First-principles data

Task: estimate the PET-OMat-S (machine-learned potential) result for InYAl4 [P-3m1].
Answer: modulus of rigidity (Hill average) 12.83 GPa, E_Hill 36.01 GPa, stiffness matrix element C11 91.69 GPa, stiffness matrix element C12 42.43 GPa, stiffness matrix element C13 43.68 GPa and stiffness matrix element C33 118.6 GPa